DFT results

Within r2SCAN shifted to the HSE06 gap + spin-orbit coupling, Al1 Bi1 K2 Te4 (I4̄2m, tetragonal) is found to have a long-wavelength refractive index of 3.00, an ion-clamped dielectric constant of 8.99, an optical constant n at 589 nm of 3.09, a birefringence in the long-wavelength limit of 0.652, a Δn(589 nm) of 1.437 and an absorption threshold for vertical transitions at α = 1 μm⁻¹ of 1.40 eV.
CaMnO2Br (C2/m) was studied in r2SCAN+U shifted to the HSE06 gap, where its long-wavelength refractive index equals 1.94, its ion-clamped dielectric constant equals 3.77, its optical constant n at 589 nm equals 2.01, its birefringence in the long-wavelength limit equals 0.174, its Δn(589 nm) equals 0.214 and its Abbe value equals 15.
Within r2SCAN+rVV10 shifted to the HSE06 gap, C₂H₃F₂NO (P2₁/c, monoclinic) is found to have a long-wavelength refractive index of 1.54, an ion-clamped dielectric constant of 2.38, an optical constant n at 589 nm of 1.55, a birefringence in the long-wavelength limit of 0.213, a Δn(589 nm) of 0.227 and an Abbe value of 59.
Ge2 P2 Sr1 (P4₂mc, tetragonal) was studied in r2SCAN shifted to the HSE06 gap, where its long-wavelength refractive index equals 3.23, its ion-clamped dielectric constant equals 10.4, its optical constant n at 589 nm equals 4.08, its birefringence in the long-wavelength limit equals 0.256, its Δn(589 nm) equals 0.317 and its absorption threshold for vertical transitions at α = 1 μm⁻¹ equals 2.03 eV.
In1 K1 O8 S2 (C2/m, monoclinic) was studied in r2SCAN shifted to the HSE06 gap, where its long-wavelength refractive index equals 1.57, its ion-clamped dielectric constant equals 2.48, its optical constant n at 589 nm equals 1.59, its birefringence in the long-wavelength limit equals 0.027, its Δn(589 nm) equals 0.029 and its Abbe value equals 72.
Within r2SCAN+U shifted to the HSE06 gap, Fe2 H1 K1 O12 Se4 (P2, monoclinic) is found to have a long-wavelength refractive index of 1.91, an ion-clamped dielectric constant of 3.64, an optical constant n at 589 nm of 1.97, a birefringence in the long-wavelength limit of 0.129, a Δn(589 nm) of 0.146 and an Abbe value of 19.
Within r2SCAN shifted to the HSE06 gap, PbCdS2 (R-3m) is found to have a long-wavelength refractive index of 3.18, an ion-clamped dielectric constant of 10.1, an optical constant n at 589 nm of 3.71, a birefringence in the long-wavelength limit of 0.128, a Δn(589 nm) of 0.209 and an absorption threshold for vertical transitions at α = 1 μm⁻¹ of 2.04 eV.
Within r2SCAN shifted to the HSE06 gap, O4 Rh1 Ta1 (P2/c, monoclinic) is found to have a long-wavelength refractive index of 2.50, an ion-clamped dielectric constant of 6.27, an optical constant n at 589 nm of 2.66, a birefringence in the long-wavelength limit of 0.060, a Δn(589 nm) of 0.076 and an absorption threshold for vertical transitions at α = 1 μm⁻¹ of 2.85 eV.
Within r2SCAN+rVV10 shifted to the HSE06 gap, I6 Rb4 Yb1 (R3̄c, rhombohedral) is found to have a long-wavelength refractive index of 1.72, an ion-clamped dielectric constant of 2.95, an optical constant n at 589 nm of 1.75, a birefringence in the long-wavelength limit of 0.004, a Δn(589 nm) of 0.005 and an Abbe value of 30.
Ca1 O5 V3 (P2₁/m, monoclinic) was studied in r2SCAN+U shifted to the HSE06 gap, where its long-wavelength refractive index equals 2.64, its ion-clamped dielectric constant equals 6.99, its birefringence in the long-wavelength limit equals 0.957, its Δn(589 nm) equals 1.704, its absorption threshold for vertical transitions at α = 1 μm⁻¹ equals 1.37 eV and its calculated blueshift of the absorption onset from the bandgap equals 0.00 eV.
Cs2CdBr4 (P21/c) was studied in r2SCAN+rVV10 shifted to the HSE06 gap, where its long-wavelength refractive index equals 1.74, its ion-clamped dielectric constant equals 3.01, its optical constant n at 589 nm equals 1.77, its birefringence in the long-wavelength limit equals 0.027, its Δn(589 nm) equals 0.029 and its Abbe value equals 31.
Cl6 Na2 Np1 (P4₂/mnm, tetragonal) was studied in r2SCAN+rVV10 shifted to the HSE06 gap, where its long-wavelength refractive index equals 1.69, its ion-clamped dielectric constant equals 2.85, its optical constant n at 589 nm equals 1.72, its birefringence in the long-wavelength limit equals 0.020, its Δn(589 nm) equals 0.021 and its Abbe value equals 35.